First-principles data

Crystal  Space group  Case  Theory  Result
Ag$_3$SbS$_4$  Pmn2$_1$  neutral missing Ag atom, Ag-rich regime  r2SCAN  E$_{form}$ 0.9 eV
Y$_2$Si$_3$O$_3$N$_4$  P-42$_1$m  -  r2SCAN  K$_0$ 171 GPa
HfAsSe  Immm  -  HSE06  calculated energy band gap 0.0 eV
NaHf$_3$N$_4$  Cmmm  (0 2 1) face  the study of adsorption in HSE06+D4 (starting from r2SCAN's structures)  H adsorption energy (HSE06+D4) -0.31 eV; S adsorption energy (HSE06+D4) -1.34 eV; E$_{ads}$(H) − E$_{ads}$(S) (HSE06+D4) 1.03 eV
tetragonal platinum monoxide  -  (2 1 1) face  r2SCAN  surface energy σ 1.2 J m⁻²
BaVN$_2$  Cmce  neutral missing N atom, N-rich regime  r2SCAN  E$_{form}$ 3.5 eV
1T-platinum diselenide  P-3m1  -  optB88-vdW  interlayer slip barrier per unit area 6.27 meV/Å^2; interlayer sliding barrier (at the harder gap if there are two) 6.27 meV/Å^2
ordered Hf$_{0.5}$Ti$_{0.5}$O$_2$  P-42$_1$m  -  r2SCAN  shear modulus G 113 GPa; modulus of elasticity 291 GPa